1. CuAl2-type Ta2Ni [I4/mcm], +2% biaxial strain in the (100) plane: EAM (force field) lowest optical phonon at the zone centre (negative if imaginary) 68.93 cm⁻¹
2. In2SbTe [No. 123]: LDA lowest optical phonon at the zone centre (negative if imaginary) 28.02 cm⁻¹
3. Al2GaB2P5 [No. 8], +4.5% uniaxial deformation along [010]: HSE06 lowest optical phonon at the zone centre (negative if imaginary) 113.0 cm⁻¹
4. Al4N3P [No. 156]: r²SCAN lowest optical phonon at the zone centre (negative if imaginary) 111.4 cm⁻¹